First-principles data

| Crystal | Symmetry | System | Theory | Remark | Result |
|---|---|---|---|---|---|
| Ni3 Sb2 Sn2 | C2/m | - | GGA-PBE | - | electronic density of states near the Fermi level (within about 0.2 eV) 0.396 states/eV per atom |
| Ti5ZrN6 | P-3m1 | B substituting for N (site 3 of 3), 5.56% B | GGA-PBE | - | electronic density of states near the Fermi level (within about 0.4 eV) 0.397 states/eV per atom |
| B20 PtAl | P213 | (110) surface, 10.3 Å film | GGA-PBEsol | - | mean distance to the closest neighbouring atom 2.529 Å; film thickness (nucleus to nucleus) 9.530 Å; closest atom–atom distance 2.502 Å |
| 3R-molybdenum diselenide | R3m | two-dimensional (2D) nanosheet, 4 ML | LDA | doubtful | conduction band minimum below the vacuum level 4.23 eV |
| Al1 Mn1 Ni1 Pd1(110) slab | P4mm | film thickness 8.3 Å | WC | - | magnetic moment per atom 1.11 μ_B/atom |
| Ge1 O8 Si3 | Cmmm | neutral O vacancy (VO) (site 2 of 3), pure-element reservoirs, 24-atom supercell | LDA | doubtful: it includes the strain energy of another functional's geometry | defect formation enthalpy ΔHf 5.77 eV |
| Si8 Ta1 Ti1 Zr2 | Cm | - | SCAN | doubtful: it includes the strain energy of another functional's geometry | ΔE_mix vs. Amm2 ZrTiSi4 and Amm2 ZrTaSi4 -5.868 meV per atom |
| C1 N4 Si2(100) slab | Aea2 | film thickness 11.0 Å | GGA-PBE | doubtful: it includes the strain energy of another functional's geometry | surface energy per unit area 1.19 J/m2 |